DFT results

Q: What does GGA-PBEsol give for CsRbPtH2 [R3m]?
A: The lowest zone-centre optic mode frequency (negative when imaginary) is 53.80 1/cm, the ⟨ε∞⟩ is 3.457, the orientationally averaged refractive index in the long-wavelength limit is 1.859 and the optical birefringence (extraordinary minus ordinary) is -0.088.

Task: estimate the GGA-PBEsol result for CsRbNa2Se2 [P4mm].
Answer: lowest zone-centre optic mode frequency (negative when imaginary) 54.16 1/cm, ⟨ε∞⟩ 4.126, orientationally averaged refractive index in the long-wavelength limit 2.031 and optical birefringence (extraordinary minus ordinary) -0.006

Q: What does r2SCAN meta-GGA give for Co2NiAl [P4/mmm] (-3% uniaxial strain along [110], other dimensions held)?
A: The lowest zone-centre optic mode frequency (negative when imaginary) is 189.5 1/cm.

Q: What does PET-OMat-S (machine-learned potential) give for KTaAs2 [I-42d] (+0.8% biaxial strain in the (001) plane)?
A: The lowest zone-centre optic mode frequency (negative when imaginary) is 27.10 1/cm.

Task: estimate the HSE06 hybrid DFT result for CsAcSeTe [R3m] (-1.6% uniaxial strain along [0001]).
Answer: lowest zone-centre optic mode frequency (negative when imaginary) 48.19 1/cm

Task: estimate the r2SCAN meta-GGA result for Al3BN2P2 [P-4m2] (+0.8% biaxial strain in the (001) plane).
Answer: lowest zone-centre optic mode frequency (negative when imaginary) 186.6 1/cm

Q: What does rVV10 give for GaCl [Cmcm]?
A: The lowest zone-centre optic mode frequency (negative when imaginary) is 48.83 1/cm.

Task: estimate the SevenNet-0 (machine-learned potential) result for Ca4Cd4SiGe3 [I4mm].
Answer: lowest zone-centre optic mode frequency (negative when imaginary) 61.17 1/cm

Task: estimate the Tersoff (force field) result for SiGe7 [P-4m2] (at 4 GPa).
Answer: lowest zone-centre optic mode frequency (negative when imaginary) 101.9 1/cm

Q: What does MACE-MPA-0 (machine-learned potential) give for MgY3C [Pm-3m] (on the lattice of MgY3O)?
A: The lowest zone-centre optic mode frequency (negative when imaginary) is 99.28 1/cm.

Task: estimate the GGA-PBEsol result for In2Ga3NAs4 [R3m].
Answer: lowest zone-centre optic mode frequency (negative when imaginary) 34.56 1/cm

Task: estimate the GGA-PBEsol result for A15 V3Sn (+1% biaxial strain in the (001) plane).
Answer: lowest zone-centre optic mode frequency (negative when imaginary) 87.73 1/cm